First-principles data

At the r²SCAN level, Pt₄Mg₄Sr₃ (Immm, No. 71) shows a minimum magnesium–platinum bond distance d_min of 2.75 Å and a minimum strontium–platinum bond distance d_min of 3.13 Å.
According to r²SCAN, Zn₄Pt₂Mg₃ (P3̄m1, No. 164) has an average volume of magnesium atoms by Bader partitioning of 5.6 Å^3, an average volume of platinum atoms by Bader partitioning of 27.5 Å^3 and an average volume of zinc atoms by Bader partitioning of 16.2 Å^3.
According to r2SCAN+rVV10, C₁₁H₁₂O₅N₂ (P1, No. 1) has an average net Bader charge per C atom of 0.38 e, an average net Bader charge per H atom of 0.12 e, an average net Bader charge per O atom of -0.93 e and an average net Bader charge per N atom of -0.48 e.
At the r2SCAN+rVV10 level, BaK₂GeSe₄ (I4̄2m, No. 121) shows an energy above hull (E_hull) of 28 meV/atom, an E_coh of 3.71 eV/atom and a crystal density of 4.23 g/cm^3.